{"formula": "Yb(SeO3)Cl", "sg": "Pnma", "xc": "HSE", "theoretical least direct gap [eV]": 4.10}